First-principles data

SiO₂ (amorphous, Si-CH₃ surface density 4.1/nm²), reaction C-H* + RuO4 → C-(RuO4·H)*, 1.45 nm² surface unit cell, gas-phase pressure of 10 Pa / transition-state theory on ωB97M-V//r2SCAN+rVV10 (remark: r2SCAN+rVV10 missed its lab check on sticking probabilities; a lower, reacted state exists; may include the release of crowding strain; one patch of a glass that a learned potential made; the slab may have a lower form) / Arrhenius activation energy of the surface reaction starting from the adsorbed state at 250 °C 1.25 eV / log10 of the rate constant from the adsorbed state in s⁻¹ at 250 °C -0.5 / log10 of the reverse rate constant in s⁻¹ at 250 °C -15.9 / log10 of the gross forward rate per site in s⁻¹ at 250 °C, not corrected for the reverse reaction -7.3